DFT results

With one-shot HSE06 on r²SCAN+rVV10 orbitals and geometries, we obtain for a free-standing (210) film of 3 cation layers cut from antipolar orthorhombic (Pbca) ZrO2 (indexed on a 10.1 × 5.3 × 5.1 Å cell, bare) (remark: not checked against measurements) a relative energy of the parent bulk polymorph, referenced to bulk monoclinic P21/c of 54.5 meV per cation. With r²SCAN+rVV10, we obtain for a substrate-free HfO<sub>2</sub> film 10 cation layers thick, cut parallel to the (100) plane of the tetragonal P42/nmc crystal (3.6 x 3.6 x 5.2 Å reference cell for hkl, uncovered surfaces) (remark: not checked against measurements) a relative energy of the parent bulk polymorph, referenced to bulk monoclinic P21/c of 127.8 meV per cation. Calculations on a slab model of the orthorhombic Pca21 Hf<sub>0.5</sub>Zr<sub>0.5</sub>O<sub>2</sub> (001) surface (free-standing, 6 cation layers) (polar axis c, Hf and Zr in alternate planes, with 2 × (OH⁻ added on the positive face and H⁺ added on the negative face) per 26 Å² cell, faces named by its polarization as cut) with HSE06 on r²SCAN+rVV10 geometries (remark: not checked against measurements) yield a relative energy of the parent bulk polymorph, referenced to bulk monoclinic P21/c of 67.1 meV per cation.